Computed values

[DFT-PBEsol] In6P3SbAs2 [P31m]: cell volume per atom = 27.7 Å³ per atom
[optB88-vdW] Pt2Si3 [P6_3/mmc], (0001) surface plane, film thickness 6.0 Å (remark: doubtful: it includes the strain energy of another functional's geometry): surface energy per unit area = 1.27 J/m2
[DFT (LDA)] r-BN, two-dimensional structure, 2-layer: harmonic mean of the directional hole effective masses = 1.401 m0
[PBE+D3(BJ)] LaYC2I2 [Cm]: unit-cell parameter a = 7.388 angstrom, b-axis lattice constant = 3.969 angstrom, c-axis length = 10.55 angstrom, density ρ = 5.441 g/cm^3, mean nearest-neighbour (NN) spacing = 2.301 angstrom, β angle of the conventional unit cell = 93.52 deg
[DFT-PBEsol] ordered W0.5Mo0.5S2 [Pmma], neutral S vacancy (VS) (next to 1 Mo and 2 W), vs. pure elements, 24 atoms/cell (remark: doubtful: it includes the strain energy of another functional's geometry): formation enthalpy = 3.54 eV
[DFT-PBEsol] KAuS [Cmcm], (100) surface plane, film thickness 9.4 Å: surface energy per unit area = 0.21 J/m2
[DFT-PBEsol] NiAu [C2/m], (001) surface plane, film thickness 17.1 Å: work function φ = 5.29 eV
[DFT-PBE] Ag, neutral N interstitial (N_i), 27 atoms/cell (remark: doubtful): DOS near EF (about ±0.4 eV) = 0.280 states/eV per atom
[DFT-PBEsol] VGe2Sb [R3m]: ΔHf = 0.16 eV per atom
[DFT-HSE06] CsSbO3 [Pm-3m]: theoretical energy gap = 0.00 eV
[DFT-PBEsol] PtPdGeSi [Pmn21]: DOS near EF (about ±0.4 eV) = 0.277 states/eV per atom
[PET-OMat-S (machine-learned potential)] AgNiCuAl [P4mm]: cell volume per atom = 13.5 Å³ per atom
[r²SCAN+rVV10] rutile MnF2 [P42/mnm], Fe substituting for Mn, 1 in 8: theoretical largest energy gap near the Fermi level = 1.321 eV, theoretical electronic gap between occupied and empty levels = 1.256 eV [observed: undoped MnF2 (rutile, P42/mnm): band gap 9.0 eV]
[PBE+D3(BJ)] InTaS2Se2 [Pm], two-dimensional structure, 1 monolayer: cleaving energy = 0.38 J/m2
[SCAN] rock-salt YN [Fm-3m], (001) surface, 7.3 Å film (remark: doubtful: it includes the strain energy of another functional's geometry): surface energy per unit area = 1.15 J/m2
[DFT (LDA)] Si3C [R3m]: theoretical energy gap = 0.00 eV